We ran PBE0-D3(BJ)/SMD//B3LYP-D4 on the aqueous cleavage of the Si-O bond of Si(OH)3-OSiH3 (a cluster model of SiO2) by H3PO4 (6 further explicit waters, etchant at 1 mol/L, associative path) (remark: this method missed its lab check; in ωB97M-V/SMD it lies below a neighboring minimum, so is no barrier from that side) and found that its TS2 free energy referenced to the free reactants (H-transfer step, T = 25 °C) is 59.4 kJ/mol.